Computed values

* tetragonal perovskite SrCsCl3: GGA-PBEsol volume 34.3 Å³/atom
* Hg3MgO4 (P-43m, #215): HISS lowest Γ-point phonon frequency excluding acoustic modes (imaginary reported as negative) 40.37 cm⁻¹
* SnNi3 (I4/mmm, #139): r²SCAN density of states N(E) averaged over approximately E_F ± 0.4 eV 0.904 states/eV per atom
* VCsOBr4 (C2, #5): N12-SX calculated E_gap 1.89 eV
* A15 AuZr3: GGA-PBEsol (remark: without LO-TO splitting) highest optical phonon frequency at Γ 241 cm⁻¹
* GaPt2Ca2 (C2/m, #12): r2SCAN-L volume 21.3 Å³/atom
* SrCO3 (Imm2, #44): r2SCAN+D3(BJ) (remark: doubtful) hole effective mass m_h* harmonically averaged over directions 3.826 m_e
* Mg2Rb2H4ClF (I4/mmm, #139): r²SCAN conduction-band effective mass 0.40 m_e